crystal & symmetry & case & functional & remark & result \\
\hline
hydrogen abstraction from CH3OH* by acac*, yielding CH3O* and Hacac*, on Rh(100) & - & Hacac: acetylacetone (enol), acac: acetylacetonate & harmonic transition-state theory on RPBE//rev-vdW-DF2 & close to its periodic image, so may depend on the cell's size; a lower minimum lies just before the saddle & log10 of the site-normalized forward rate constant in s⁻¹ at unit coverages, 200 °C 6.7; log10 of the site-normalized forward rate constant in s⁻¹ at unit coverages, 300 °C 7.4; log10 of the site-normalized forward rate constant in s⁻¹ at unit coverages, 400 °C 7.9 \\
SiH2Cl2 adsorbed on Ni/Si-terminated NiSi(111) precovered with 8.6 CO per nm² & - & 1.16 nm² cell & RPBE//rev-vdW-DF2 & the same calculation in rev-vdW-DF2 missed its lab check on clean surfaces; the surface itself rearranges & adsorbate binding energy (negative = attractive) 0.43 eV; weakening of adsorption relative to the clean surface (positive if weaker) 0.23 eV \\
MoO2Cl2 adsorbed on Mo(321) already carrying 7.2 Cl adatoms per square nanometre & - & 1.11 nm² surface supercell & RPBE//rev-vdW-DF2 & the same calculation in rev-vdW-DF2 missed its lab check on clean surfaces; the layer rearranges into a higher form than its reference, and a lower one may exist & adsorbate binding energy (negative = attractive) -0.41 eV \\
bare Pd(111) surface & - & ordered monolayer of the carboxylic acid C11H5F17O2 (R-COOH → RCOO* + ½ H2, R = 1H,1H,2H,2H-perfluorodecyl), molecular coverage 3.81 nm⁻², 1 per periodic cell & r²SCAN+rVV10 on rev-vdW-DF2 geometries & not checked against measurements; r2SCAN+rVV10's magnetism here may be an artefact & ΔE_rxn per molecule (vs uncoated surface + gas, negative if favourable) -1.32 eV; work function of the bare surface 5.33 eV \\
β-silicon nitride & - & H_i-H_i pair, total magnetic moment 1 μB for q = -1 and 0 μB for q = -2, metastable configuration at q = -2 & HISS & one charge is never the lowest (negative U); the pair isn't bound at some charges & ΔQ (-1/-2) 2.50 amu^½ Å; peak atomic displacement for the -1/-2 charge-state pair 0.26 Å \\
rhombohedral LaAlO3 & R-3c & interstitial H, charge -1, Ci symmetry, local vibrational mode: the 2nd highest of 3 & RPBE at r²SCAN's lattice & - & harmonic frequency calculated in the 80-atom host supercell with one k-point 1097 cm-1 \\
heterobilayer of antiparallel GaSe-type AlSe stacked on ZrS2 in the AbC AccA configuration & - & site order bottom to top, uppercase = anion, coherently strained layers & optB86b-vdW & not checked against measurements; sensitive to the choice of valence shells & vdW gap d_vdW (atomic plane to atomic plane) 3.090 Å \\
C2H5 adsorbed on (0001)-oriented ruthenium after prior adsorption of 1.9 C₅H₅ groups per nm² & - & 1.59 nm² surface supercell & optB88-vdW//rev-vdW-DF2 & the same calculation in rev-vdW-DF2 missed its lab check on clean surfaces & formation energy w.r.t. CH4(g) + H2(g) 1.05 eV \\
reaction Ni(CH2CHCH2)(Cp)* → Ni(cyclo[CCHCHCHCH])(CH2CHCH2)* + H* on Ni-terminated δ-Ni2Si(100) (axes b < a < c) precovered with 4.8 I per nm² & - & 1.05 nm² surface supercell & harmonic transition-state theory on RPBE//rev-vdW-DF2 & the layer rearranges into a higher form than its reference, and a lower one may exist; may be too fast, as any rise to the separated fragments isn't counted & log10 of the reactive sticking coefficient at 300 °C, neglecting site blocking by the layer -36.1 \\
Cu(hfac)(vtms) adsorbed on Al/Cu-terminated θ-CuAl2(101) & - & hfac: hexafluoroacetylacetonate, vtms: vinyltrimethylsilane, SiC5H12 & RPBE//rev-vdW-DF2 & the same calculation in rev-vdW-DF2 missed its lab check; some starts fell apart, so it may be short-lived & adsorbate binding energy (negative = attractive) -0.21 eV; formation energy relative to Cu(s), CH4(g), SiH4(g), H2O(g), HF(g) and H2(g) 14.92 eV \\
a shorted capacitor of wurtzite Ga0.67Sc0.33N (0001) between W-ended WN(0001) electrodes & - & 8 cation planes thick, ordered alloy with zigzag chains of the rarer cation, NiAs-type WN strained to fit the film, single domain & r²SCAN+rVV10 & this method missed its lab check; an interface reacted; includes any change in the interface's bonding & change in electron barrier height on polarisation reversal (pointing away from the electrode minus towards it) -0.03 eV; λ_eff -0.001 Å \\
adsorbate-free GaN(11-20) & - & neutral Sc atom on Ga's site, surface cell area 1.14 nm² & rev-vdW-DF2//r²SCAN+rVV10 & r2SCAN+rVV10 missed its lab check & ΔE(5→1) for segregation between atomic layers (negative if favourable) -0.65 eV; subsurface segregation energy from the fifth to the second atomic plane (negative if favourable) -0.10 eV; segregation energy, E(atomic layer 3) − E(atomic layer 5) -0.03 eV; segregation energy from the fifth atomic layer to the fourth atomic layer (negative if favourable) 0.03 eV \\
Ga_Al near the Al2O3/Al0.25Ga0.75N(0001) interface & - & 2.8 Å into the amorphous Al2O3 from interface 1, the Ga face, (0001), of Al0.25Ga0.75N against Al2O3, at a site bonded to 6 O, Fermi level at the VBM of Al0.25Ga0.75N, against α-Ga and fcc Al & DFT-HSE06 & one site in one model; a hybrid's energy for a metal is a doubtful reference; not checked against measurements & ΔHf (q = 0) 3.24 eV \\
reaction SiCl4* → SiCl3* + Cl* on Si-terminated PtSi(011) (axes b < a < c) precovered with 5.1 Cl per nm² & - & 1.58 nm² surface supercell & harmonic transition-state theory on RPBE//rev-vdW-DF2 & the barrier may be too high, as the path starts above the reactants' lowest state; the layer rearranges into a higher form than its reference, and a lower one may exist; the reactant is unbound in this method, so this means little & log10 of the rate constant of the forward reaction in s⁻¹ at 200 °C -21.1; log10 of the rate constant of the forward reaction in s⁻¹ at 300 °C -15.4; log10 of the rate constant of the forward reaction in s⁻¹ at 400 °C -11.3 \\
cyclo[CCCH2CH2CH(O)CCHCH]* → CHCHCCH(O)CH2CH2CC* on Ir(100) & - & - & optB88-vdW//rev-vdW-DF2 & not checked against measurements & ΔE_rxn (species adsorbed separately) -0.91 eV \\
4H-SiC & P63mc & Si on C's site next to interstitial C, 4H polytype, charge +1, spin 1/2, on the quasi-cubic site of C, about Cs symmetry, nucleus: Si with 3 C at 1.85 to 1.87 Å and 1 Si at 2.18 Å, 2.93 Å from the atom with the most spin, mean of 2 alike & DD-PBE0 on HSE06 geometries & this charge is never the stable one & spin density integrated over the atom's Voronoi cell 0.042 electrons \\
Al2O3 (alumina) & - & primary knock-on aluminum atom, corundum structure, PKA coordinated by 6 O, 190-atom supercell at 0 K, recoil direction [0.22 -0.47 0.25 1], 41° from the direction to a bonded neighbor, impact parameter 0.7 Å with the Al atom 2.6 Å ahead & r²SCAN molecular dynamics & this method missed its lab check in oxides; not every stronger kick left damage; from the kinematics of one head-on collision with a free atom & minimum incident H ion energy to transfer the threshold displacement energy (any surviving defect) 269 eV; minimum incident He ion energy to transfer the threshold displacement energy (any surviving defect) 83.1 eV; minimum incident B ion energy to transfer the threshold displacement energy (any surviving defect) 45.8 eV; minimum incident F ion energy to transfer the threshold displacement energy (any surviving defect) 38.6 eV; minimum incident Ar ion energy to transfer the threshold displacement energy (any surviving defect) 38.9 eV; minimum incident As ion energy to transfer the threshold displacement energy (any surviving defect) 48.0 eV \\
cubic (zinc blende) Al0.67Sc0.33N with 8.33% cation substitution by Ti and 8.33% anion substitution by C & - & fully relaxed Al28Sc16Ti4C4N44 supercell, one special quasi-random structure & HSE06 on r²SCAN+rVV10 geometries & not checked against measurements & ΔE_VBM with respect to the wurtzite phase (aligned at anion sites) -0.11 eV; shift of the conduction band minimum from its wurtzite-phase value, referenced to the anions -0.73 eV \\
cubic zinc telluride & - & point defect K_i & r²SCAN+rVV10 & the guest may have taken a host atom's site; this charge state isn't settled & net atomic charge of K from Bader analysis, defect charge state -1 0.70 e \\
an O vacancy with added 2 F near the interface of monoclinic HfO2(001) on amorphous SiO2 & - & 2.5 Å into the monoclinic HfO2 from interface 1 & DFT-r2SCAN & one site in one model; not checked against measurements & binding energy (positive if bound) relative to 2 separate atoms of interstitial F 3.4 Å into the monoclinic HfO2 (Fermi level at the VBM of monoclinic HfO2) 5.53 eV; binding energy (positive if bound) relative to 2 separate atoms of interstitial F 3.4 Å into the monoclinic HfO2 (Fermi level at mid-gap of monoclinic HfO2) 5.17 eV; binding energy (positive if bound) relative to 2 separate atoms of interstitial F 3.4 Å into the monoclinic HfO2 (Fermi level at the CBM of monoclinic HfO2) 1.23 eV \\
a single Sn adatom on bare AlN(10-10) & - & - & r²SCAN+rVV10 & this method missed its lab check on metal adatoms & adatom adsorption energy, E_ads = E(slab+atom) − E(slab) − E(atom) -2.847 eV \\
the gas-phase ligand exchange PtHF5 + SiH4 → PtH2F4 + SiH3F & - & - & PBE0-D3(BJ)//ωB97X-D3(BJ) & not checked against measurements; a species has a lower, rearranged form; strong spin-orbit coupling is left out & heat of reaction ΔH at 298 K -554.5 kJ/mol \\
amorphous gallium-zinc oxide (1:2 Ga:Zn) & - & Zn atom (bonded to 4 O; 2.66 Å from the defect) at interstitial H (charge -1; as a hydroxyl; nearest metals Ga at 2.5 Å, Zn at 2.6 Å, Zn at 2.7 Å, Zn at 2.8 Å and Ga at 2.8 Å) & DFT-r2SCAN & not checked against measurements; a learned potential made the glass; metals trap two of the electrons, and in HSE06 such forms are almost never as stable as charge +1; without the cell's charged background, about 0.2 eV higher per unit of positive charge; with the core hole its sign may differ & Zn 1s binding energy shift in the initial-state approximation, relative to the Zn mean in the pristine film 0.18 eV; change in the atom's initial-state Zn 1s binding energy on introducing the defect 0.54 eV \\
monoclinic ZrO2 & P21/c & Sc on Zr's site next to a vacancy of O, charge 0, spin 1/2, on the O site with 3 Zr at a mean 2.09 Å, about C1 symmetry, nucleus: Zr with 6 O at 2.04 to 2.26 Å, with the most spin & PBEsol on HSE06 geometries & not checked against measurements & quadrupolar coupling constant of ⁹¹Zr -51.3 MHz \\
Sb-substituted α-Ga2O3 (R-3c, 1.56% Sb on the Ga site, 6.5×10²⁰ cm⁻³) & - & periodic array of neutral dopants, at the undoped r2SCAN lattice, site symmetry 3 & DFT-r2SCAN & not checked against measurements & mean radius R1 of the first coordination shell of Sb 2.204 Å; minimum nearest-neighbor bond length d_min of Sb 2.161 Å; longest bond distance from Sb to its first coordination shell 2.248 Å; displacement Δr of Sb relative to the host lattice site 0.19 Å; mean radius R1 of the replaced atom's first coordination shell in the dopant-free host 1.999 Å \\
amorphous In-Zn oxide (In:Zn = 2:1) & - & O atom (bonded to 3 In; to 2 In and 1 Zn without the defect; 1.90 Å from the defect) at an O vacancy (charge +2; the missing O was bonded to 3 In; nearest metals In at 2.0 Å, In at 2.0 Å, In at 2.2 Å, In at 3.4 Å and In at 3.4 Å) & LAK on r²SCAN geometries & such values missed their lab check; a learned potential made the glass & nuclear quadrupole coupling constant C_Q of ¹⁷O 5.46 MHz \\
excess boron atom in a-W2N & - & averaged over structural models, ZPE neglected & DFT-r2SCAN & not checked against measurements; the glass itself settled at a site, which makes this unsure; a most stable site has a host atom moved to another place, and a lower one may have been missed; a cell of the glass isn't fully settled; a learned potential made the glass & solution energy at the most stable site per atom, relative to α-rhombohedral B -1.53 eV \\
amorphous gallium-zinc oxide (1:1 Ga:Zn) & - & O atom (bonded to 1 Ga and 2 Zn at 1.81 to 1.97 Å), quenched sample no. 3, free of defects & r²SCAN with semicore states & such values missed their lab check; a learned potential made the glass; the sign means little, as η is near 1 & nuclear quadrupole coupling constant C_Q of ¹⁷O 5.27 MHz \\
an isolated pair of neutral Re and Tl atoms & - & lowest electronic state found & scalar-relativistic r²SCAN & - & energy of the next electron configuration found above the lowest at 1.1 Å separation 0.54 eV; energy of the next electron configuration found above the lowest at 1.2 Å separation 0.19 eV; energy of the next electron configuration found above the lowest at 1.3 Å separation 0.14 eV; energy of the next electron configuration found above the lowest at 1.4 Å separation 0.03 eV; energy of the next electron configuration found above the lowest at 1.5 Å separation 0.41 eV; energy of the next electron configuration found above the lowest at 1.6 Å separation 0.01 eV \\
the reaction cyclo[CCHCHCHCH]* → CHCHCHCHC* on Si/Ti-terminated C54-TiSi2(131) (axes a < b < c) & - & - & rev-vdW-DF2 & this method missed its lab check & reaction barrier measured from the adsorbed reactant 1.73 eV \\
amorphous In-Zn oxide (In:Zn = 1:5) & - & O atom (of a hydroxyl; neighbours Zn at 2.04 Å (which has 4 O), Zn at 2.13 Å (4 O), Zn at 2.17 Å (5 O); H at 0.975 Å; 0.97 Å from the defect) at interstitial H (charge +1; as a hydroxyl; nearest metals Zn at 2.4 Å, Zn at 2.4 Å, Zn at 2.5 Å, Zn at 2.8 Å and Zn at 2.8 Å), 1 eV broadening, energy scale calibrated to ZnO's measured peak & LAK with a full core hole on r²SCAN geometries & not checked against measurements; a learned potential made the glass & cross section at the 1st of 3 maxima in the O K-edge NEXAFS spectrum 1.49 Mb; cross section at the 2nd of 3 maxima in the O K-edge NEXAFS 0.90 Mb; O K-edge XAS peak height (absolute cross section, 3rd of 3 peaks) 0.51 Mb \\
gaseous P(OH) & - & name: hydroxophosphorus & binary-encounter-Bethe (BEB) theory on G0W0 levels//ωB97X-D3(BJ) & not checked against measurements & position of the maximum in the electron ionisation cross-section 70 eV \\